- intermetallic Ga₃Sn₅ (space group #65): r²SCAN mean Ga Bader volume 21.0 Å3, mean Sn Bader volume 26.1 Å3
- C₁₆H₁₂N₈S₂ (space group #2): r2SCAN+rVV10 mean C Bader volume 9.7 Å3, mean H Bader volume 5.6 Å3, mean N Bader volume 14.2 Å3, mean S Bader volume 23.2 Å3
- intermetallic Ti₆NbZn (space group #123): r²SCAN mean Ti Bader volume 14.7 Å3, mean Nb Bader volume 26.1 Å3, mean Zn Bader volume 21.6 Å3
- francium aluminum bromide FrAlBr₄ (space group #62): r2SCAN+rVV10 mean Fr Bader volume 44.6 Å3, mean Al Bader volume 5.3 Å3, mean Br Bader volume 43.3 Å3